Computed values

Stillinger-Weber (force field) predicts that Hg8S3Se3Te2 (P3m1) has a C<sub>44</sub> of 17.02 GPa.
r2SCAN meta-GGA gives wurtzite gallium antimonide an average volume per atom of 28.8 Å³ per atom.
r²SCAN+D3(BJ) predicts that In<sub>4</sub>SSe<sub>3</sub> (P3m1) (remark: doubtful) has a crystal density of 5.249 g/cc.
DFT-LDA predicts that β-indium monoselenide (P6<sub>3</sub>/mmc) (under biaxial strain of -4.5% in the (0001) plane) has a wavenumber of the lowest-lying optical phonon at the Brillouin zone centre (negative if imaginary) of 16.70 1/cm.
HSE06+D3(BJ) gives a 2D form of GaInSe<sub>2</sub> (ε<sub>yy</sub> = +1.6%, other strain components zero, y in-plane and ⊥ shortest lattice vector) (remark: doubtful) a CBM depth below vacuum of 4.24 eV.
DFT (PBEsol) predicts that O<sub>4</sub>SiSn (Cmmm) (uniaxial strain ε = +1.6% along [100]) (remark: without LO-TO splitting) has an ω<sub>max</sub>(Γ) of 814 1/cm.
DFT (PBEsol) gives Pt3PdGeSi3 (Pm) a length of lattice vector a of 5.620 Å, a unit-cell edge length b of 3.588 Å, a c lattice constant of 6.003 Å, a crystal density of 11.64 g/cc, a mean nearest-neighbour distance of 2.434 Å and a ∠(a, c) of the conventional cell of 90.09 degrees.
PET-OMAD-S (machine-learned potential) predicts that Hf<sub>2</sub>N<sub>3</sub>Ti (P2/m) has a heat of formation of -1.93 eV atom⁻¹.
r²SCAN+SOC predicts that MoReS<sub>3</sub>Se (P3m1) (under biaxial strain of +1.5% in the (0001) plane) has a calculated E<sub>g</sub> of 0.00 eV.
HSE06@PBE gives β-Ge3N4 (P63/m) a calculated smallest valence-to-conduction band gap at the same k-point of 3.635 eV.
vdW-DF-cx gives GeO<sub>2</sub>Sn (P4/nmm) (under biaxial strain of +1.5% in the (001) plane) (remark: without LO-TO splitting) an ω<sub>max</sub>(Γ) of 507 1/cm.
DFT (PBEsol) gives CaO<sub>4</sub>SrV (I4mm) a heat of formation of -2.88 eV atom⁻¹.